Calculated properties

1. amorphous In-Ga-Zn oxide (In:Ga:Zn = 5:1:3), Zn atom (neighbours O at 1.92, 1.93 and 1.94 Å; nearest metal Zn at 2.89 Å; 2.0 Å from the defect) at an O vacancy (charge +1; the missing O was bonded to 2 In and 2 Zn; nearest metals Zn at 2.0 Å, Zn at 2.0 Å, In at 2.5 Å, In at 2.7 Å and Zn at 2.8 Å): LAK on r²SCAN geometries (remark: a learned potential made the glass; it may ionize in a larger cell; this form is never the stable one in HSE06) s-channel spin population in the atom's projector augmented-wave sphere 0.017 electrons, p spin population ρp inside the atom's PAW sphere 0.025 electrons, spin-up minus spin-down d occupation in the atom's PAW sphere 0.015 electrons
2. thermal atomic layer deposition of Rh on Rh(111) from RhF6 and Si2H6, with RhF6 dosed first, doses: 10 Pa for 2 s then 100 Pa for 10 s, with 5 s purges: a mean-field microkinetic model on RPBE//rev-vdW-DF2 (worse than guessing on published processes) (remark: this model missed its lab check; some by-products' volatility is assumed; saturation is unsure, as dense layers rebuild the surface; self-limited growth) net Rh deposition per ALD cycle at 100 °C 1.5 atoms/nm², net Rh deposition per ALD cycle at 200 °C 3.1 atoms/nm², net Rh deposition per ALD cycle at 300 °C 7.9 atoms/nm², net Rh deposition per ALD cycle at 400 °C 6.2 atoms/nm²
3. wurtzite GaN (P63mc), B on Ga's site next to interstitial H, charge +1, Cs symmetry, atom: the defect's B, with 3 N and 1 H as neighbours: r²SCAN Einstein frequency along the stiffest axis (all other atoms fixed) 801 cm⁻¹, single-atom vibrational frequency along the axis of intermediate stiffness with all other atoms frozen 795 cm⁻¹, Einstein-oscillator wavenumber ν̃_E for one atom vibrating along its axis of smallest force constant in an otherwise rigid lattice 671 cm⁻¹
4. gaseous GeH2Ph, name: dihydrido(phenyl)germanium: ωB97X-D3(BJ) germanium–hydrogen distance (centre to ligand) 1.543 Å, germanium–carbon distance (centre to ligand) 1.932 Å, θ(C–Ge–H) 111 deg, angle between two Ge–H bonds 111 deg
5. m-HfO2, Ni_Hf center, net magnetization 2 μB (q = -2), 1 μB (q = -3): HSE (remark: the carrier changes its orbital on the way; one vibration describes it poorly; from an extrapolated curve; such barriers missed their lab check, and real ones can be far lower) Marcus-theory energy barrier to electron capture, initial charge -2 0.24 eV
6. gaseous HfCp2(NH2), name: amidobis(cyclopentadienyl)hafnium: ωB97X-D3(BJ) shortest centre–ligand Hf–C bond distance 2.467 Å, longest centre–ligand distance r_max(Hf–C) 2.506 Å, hafnium–nitrogen distance 2.066 Å, centroid–Hf–centroid angle of the Cp rings 140 deg, ∠Cp–Hf–N 110 deg
7. [Ni(NH2OH)(H2O)5]²⁺ + NH2OH ⇌ [Ni(NH2OH)2(H2O)4]²⁺ + H2O in water, ligand, in any protonation state: hydroxylamine: LC-ωPBE-D3(BJ)/SMD//B3LYP-D4 with no outer waters (remark: the same calculation in ωB97M-V/SMD missed its lab check; the method's mean absolute error on like measurements is 8.8 log units) lg K for complex formation at 25 °C 3.3
8. Al/Sc co-doped ZrO2 (3.12/3.12 cat.%, antipolar o-phase, Pbca) with 1.56% of its O sites vacant for charge balance, no applied stress, one SQS realization with cell contents Zr30AlScO63: r²SCAN+rVV10 effective coordination number of O 3.4, mean O bond length 2.134 Å
9. beta-Si3N4 (P63/m), O on N's site next to a vacancy of N, in its lowest form at each charge: HSE (remark: not checked against measurements) P_min (q = 0), lowest principal value of the elastic dipole tensor Pij (P > 0 for expansion) -11.7 eV, P2 (q = 0), elastic dipole tensor eigenvalue with P1 ≤ P2 ≤ P3 (positive for expansion) -7.9 eV, highest principal component of the elastic dipole tensor, P_max (charge state 0, positive for expansion of the host) 16.1 eV
10. GaAs, N_As-V_As, charge 0, spin 1/2, about C1 symmetry, nucleus: As with 4 Ga at 2.44 to 2.56 Å, 2.56 Å from the atom with the most spin: HSE (remark: this charge is never the stable one) spin density integrated over the atom's Voronoi cell 0.074 electrons, net s-electron spin within the atom's projector augmented-wave sphere 0.008 electrons, p contribution to the site's PAW-sphere spin magnetisation 0.033 electrons, atomic d spin population ρd (PAW sphere) 0.001 electrons
11. hydroxylated alpha-phase Al2O3 (0001) with 15.3 × 10¹⁴ bridging OH groups per cm², surface O atom (bonded to H and 2 Al, and to C of the adsorbate; donating 2 H bonds to O; 0.1 Å above the adsorbate-free surface's top heavy atom) beside intact adsorbed CF2, coverage = 0.73/nm2: HSE06 ΔSCF on r²SCAN+rVV10 geometries (remark: its lab check passed, but had no case like this) oxygen 1s ionisation energy referred to the adsorbate-free surface's vacuum level after calibration against a single measured line 537.13 eV, O 1s binding energy shift relative to the substrate peak 2.97 eV
12. Sb on free-standing graphene with an O_4 divacancy (O substituting rim carbons): HSE06+rVV10 on r²SCAN+rVV10 geometries (remark: the same calculation in r2SCAN+rVV10 missed its lab check) binding energy at the most stable site, relative to the free atom (positive = bound) 0.20 eV, saddle-point energy for passing through, measured from the free-atom limit 1.53 eV, ΔE_min (ref. adatom on pristine sheet) 0.00 eV, energy relative to an adatom on the pristine sheet at the transition state for passing through 1.72 eV